Compound	Symmetry	System	Theory	Remark	Result
gas-phase ion-pair formation e⁻ + GeCl4(NMe3) → GeCl3(NMe3)⁺ + Cl⁻ + e⁻	-	-	PBE0-D3(BJ)//ωB97X-D3(BJ)	not checked against measurements	thermodynamic energy threshold E_thr at 0 K 5.60 eV
GeAsSe	Pnna	interstitial P	r2SCAN+rVV10	-	Q_Bader(P), q = +1 -0.25 e; Q_Bader(P), q = 0 -0.22 e; Q_Bader(P), q = -1 -0.22 e
cubic platinum	Fm-3m	unsupported nanowire of diameter 1.48 nm with its axis along [100], made, 45 atoms per period	r2SCAN on rescaled PBEsol geometries	-	density of states at the Fermi level 2.21 states/(eV atom)
O vacancy with added H near the amorphous HfO2/amorphous In3GaZn2O8 interface	-	a-In3GaZn2O8 side of interface 1, d = 0.5 Å	r²SCAN	one site in one model; a lower structure may be missing; the passivant doesn't stay bonded at the defect; not checked against measurements	binding energy versus interstitial H 6.3 Å into amorphous In3GaZn2O8, positive if bound, p-type limit with EF at the a-In3GaZn2O8 VBM -0.33 eV; binding energy (positive if bound) relative to interstitial H 6.3 Å into the amorphous In3GaZn2O8, Fermi level at mid-gap of amorphous In3GaZn2O8 -0.33 eV
gas-phase dissociative ionization e⁻ + SnH3(NHMe) → SnH3 + NHMe⁺ (rearranged) + 2 e⁻	-	-	ωB97M-V//ωB97X-D3(BJ)	not checked against measurements	thermodynamic energy threshold E_thr at 0 K 8.73 eV
H-covered Si(001)-2×1, with one P atom just under the site	-	reaction SiH4(g) + H* → SiH3* + H2(g) (exchange with a surface group; the molecule's Si atom gives one of its own H atoms to the leaving group, and takes the surface's) at a surface Si atom, 2.36 nm² cell	r2SCAN+rVV10	not checked against measurements	activation energy with respect to the adsorbed reactant 2.42 eV; apparent barrier referenced to separated reactants 2.23 eV; energy barrier of the reverse surface reaction, from adsorbed products 2.40 eV; effective energy barrier including the desorption step (largest climb from any state to any later state) 2.42 eV
surface reaction CH3O* → HCHO* + H* on the Si-terminated MnP-type RhSi(011) surface (axes b < a < c)	-	-	r2SCAN+rVV10//rev-vdW-DF2	the same calculation in rev-vdW-DF2 missed its lab check	intrinsic activation energy of the surface step, from the adsorbed reactant 1.27 eV
monoclinic (P21/c) HfO2 with Ce on 6.25% of the cation sites	-	clamped to the polar phase's (111) plane at -1% biaxial strain, in its own lowest orientation, one quasi-random Hf30Ce2O64 cell	r2SCAN+rVV10	not checked against measurements; the monoclinic phase is strongly distorted	short lattice constant of the pseudocubic cell 5.053 angstrom; middle pseudocubic lattice parameter 5.173 angstrom; largest of the three pseudocubic cell lengths 5.376 angstrom
the aqueous cleavage of the Si-N bond of SiF3-NH2 (a cluster model of silicon nitride) by acid hydrolysis with H3O⁺	-	3 further explicit waters, etchant at 1 mol/L, associative path	ωB97M-V/SMD//B3LYP-D4	this method missed its lab check; probably too high, as the hydronium must stay beside the bond	relative Gibbs energy of the pre-reactive complex (25 °C, separated reactants as zero) 37.4 kJ/mol; relative Gibbs energy of TS1 (Si-O bond forming and H transfer, 25 °C, separated reactants taken as zero) 54.3 kJ/mol; G_rel of the 1st intermediate (adduct, T = 25 °C, referenced to separated reactants) 37.6 kJ/mol; Gibbs free energy of the second intermediate (adduct) relative to the separated reactants at 25 °C -13.0 kJ/mol; free energy of adduct intermediate IM3 with respect to the isolated reactants at 25 °C -26.4 kJ/mol; Gibbs energy of the fourth transition state relative to the separated reactants (Si-N breaks and 3 H transfers, 25 °C) 20.2 kJ/mol
L12 Al3Lu(111) with a flat, clean surface	-	primitive surface cell	LAK + Boltzmann transport	the same calculation in r2SCAN missed its lab check on pure metals	surface diffuseness 1 − p (0 = fully specular) 0.647; (ρ_film − ρ0)·t/2 for a thick film with two identical surfaces 14.30 μΩ cm nm; fraction of drift momentum lost in electron scattering, 1 - p, before relaxation (0 if specular) 0.669; (ρ − ρ_bulk)·d per surface of a thick film in the fully diffuse limit 22.10 μΩ cm nm
4H-silicon carbide	-	native Si interstitial, μ_tot(q = +1) = 1 μB, μ_tot(q = 0) = 0 μB	HISS + one-dimensional multiphonon theory with HSE06 coupling	a lower state was found; one charge is never the lowest (negative U); from an extrapolated curve; other routes probably dominate; such values missed their lab check badly, and real capture can be far faster	direct nonradiative multiphonon hole capture cross section at T = 300 K, initial charge state 0 1.4e-24 cm²
R-type MoS2 homobilayer with AbA AbA stacking	-	P = 0.5 GPa along the layer normal, ABC notation starting at the bottom, uppercase for anion sites	r2SCAN+rVV10	not checked against measurements	enthalpy relative to AbA BcB stacking 84.37 meV per unit cell; spacing of the atomic planes bounding the van der Waals gap 3.624 angstrom